DFT results

| formula | space group | method | remark | highest zone-center phonon [cm-1] |
|---|---|---|---|---|
| NaCoOTe | No. 160 | PBEsol | without LO-TO splitting | 367 |
| TiTaSiGe | Pmmn | MACE-MPA-0 (machine-learned potential) | without LO-TO splitting | 372 |
| Sc3Al2N5 | C2/m | PBEsol | without LO-TO splitting | 718 |
| SiCO4 | C2221 | PBEsol | without LO-TO splitting | 1207 |